crystal	system	method	remark	theoretical mean energy of the impurity band in the gap (above the valence band edge) [eV]	theoretical bottom of the impurity band in the gap (above the valence band edge) [eV]	theoretical top of the impurity band in the gap (above the valence band edge) [eV]	filling of the impurity band in the gap [%]	share on C of the impurity band in the gap [%]	share on C's neighbors of the impurity band in the gap [%]
C-substituted 2H-MoS₂ (P63/mmc, 2.08% of S replaced, N_C = 7.7×10²⁰ cm⁻³)	ordered uncharged dopants in a bulk layered crystal, r2SCAN+rVV10-optimized lattice of the undoped material, spin-orbit effects ignored	TASK on r²SCAN+rVV10 geometries	not checked against measurements; the valence band edge is ill-defined	0.50	0.46	0.59	0.0	19	13